DFT-r2SCAN gives triclinic ScYB2O6 (space group P-1) a ρ_calc of 4.10 g/cm^3, an energy relative to competing phases of 23 meV/atom and a cohesive energy Ec of 7.06 eV per atom.

r2SCAN+rVV10 predicts that In2SiF6 (space group Fm-3m) has a ρ_calc of 4.26 g/cm^3, an energy relative to competing phases of 26 meV/atom and a cohesive energy Ec of 4.44 eV per atom.

vdW-DF3-opt2 gives SnSe (space group I4/m) a ρ_calc of 5.15 g/cm^3 and an energy relative to competing phases of 166 meV/atom. In experiments on SnSe (orthorhombic distorted rock salt, Pnma), the density is 6.18 g/cm³ (300 K).

DFT-r2SCAN gives monoclinic In6B (space group C2/m) a ρ_calc of 6.93 g/cm^3, a cohesive energy Ec of 2.88 eV per atom and a Fermi-level density of states of 0.38 per eV per atom.

r2SCAN+rVV10 gives orthorhombic PtY2Se5 (space group Pbam) a ρ_calc of 7.20 g/cm^3.

DFT-r2SCAN predicts that monoclinic RuTi4Ge (space group P2_1/m) has a ρ_calc of 6.31 g/cm^3, an energy relative to competing phases of 147 meV/atom, a cohesive energy Ec of 5.29 eV per atom and a Fermi-level density of states of 0.79 per eV per atom.

DFT-r2SCAN predicts that AuGe2BO6 (space group P-1) has a ρ_calc of 6.69 g/cm^3, an energy relative to competing phases of 59 meV/atom, a cohesive energy Ec of 5.12 eV per atom and a Fermi-level density of states of 0.01 per eV per atom.

DFT-r2SCAN predicts that hexagonal Mo3N2H (space group P6_3/mmc) has a ρ_calc of 9.19 g/cm^3, an energy relative to competing phases of 20 meV/atom, a cohesive energy Ec of 5.20 eV per atom and a Fermi-level density of states of 0.23 per eV per atom.

revTPSS predicts that LaIrSi (space group P213) has a ρ_calc of 9.23 g/cm^3 and a Fermi-level density of states of 0.31 per eV per atom.

r2SCAN+rVV10 gives tetragonal InHg2AgTe4 (space group I-4) a ρ_calc of 6.91 g/cm^3, an energy relative to competing phases of 3 meV/atom, a cohesive energy Ec of 2.41 eV per atom and a Fermi-level density of states of 0.00 per eV per atom.

r2SCAN+rVV10 predicts that CaSnGe2Se4 (space group P4/mmm) has a ρ_calc of 5.30 g/cm^3, an energy relative to competing phases of 85 meV/atom, a cohesive energy Ec of 3.82 eV per atom and a Fermi-level density of states of 0.04 per eV per atom.

DFT-r2SCAN predicts that tetragonal BeFe2YSi (space group I4mm) has a ρ_calc of 5.43 g/cm^3, an energy relative to competing phases of 124 meV/atom, a cohesive energy Ec of 4.69 eV per atom and a Fermi-level density of states of 0.50 per eV per atom.